First-principles data

We ran DFT (r2SCAN) on BiAuO2 (space group P2_12_12_1) and found that its E_form is -0.80 eV atom⁻¹.

When TlGdTi2O6 (space group Cmc21) is calculated with DFT (r2SCAN), the E_form is -3.02 eV atom⁻¹.

We ran r²SCAN+rVV10 on RuAsSe (space group P2_1) and found that its E_form is -0.53 eV atom⁻¹.

We ran DFT (r2SCAN) on Gd2MgBe2Si2O10 (space group P2_1/c) and found that its E_form is -3.32 eV atom⁻¹.

When MgAl2S4 (space group I-4) is calculated with DFT (r2SCAN), the E_form is -1.39 eV atom⁻¹.

When CuAuSiSe3 (space group Cc) is calculated with r²SCAN+rVV10, the E_form is -0.27 eV atom⁻¹.

We ran r²SCAN+U on Ni4(AsO4)(PO4)F2 (space group P2_1/c) and found that its E_form is -1.80 eV atom⁻¹.

We ran DFT (r2SCAN) on NaB12 (space group I-42m) and found that its E_form is 0.05 eV atom⁻¹.

When Re2OsB6 (space group P6_3/mmc) is calculated with DFT (r2SCAN), the E_form is -0.41 eV atom⁻¹.

When Ni5PdS4 (space group C2) is calculated with DFT (r2SCAN), the E_form is -0.39 eV atom⁻¹.

When BaBO3 (space group Pnma) is calculated with DFT (r2SCAN), the E_form is -2.56 eV atom⁻¹.

When CuZnAuSiTe4 (space group I-4) is calculated with DFT (r2SCAN), the E_form is -0.20 eV atom⁻¹.